With DFT-r2SCAN, we obtain for Ba on Al's site in Al7BN8 (Cm) (an ordered alloy, on the 4b site with 4 N neighbours at a mean 1.90 Å) a distance between Ba and its nearest neighbor N in the +3 charge state of 2.42 Å, an off-centre displacement of the Ba atom at charge +3 of 0.85 Å, a distance between Ba and its nearest neighbor N in the +2 charge state of 2.40 Å, an off-centre displacement of the Ba atom at charge +2 of 0.82 Å, a distance between Ba and its nearest neighbor N in the 0 charge state of 2.32 Å and an off-centre displacement of the Ba atom at charge 0 of 0.27 Å.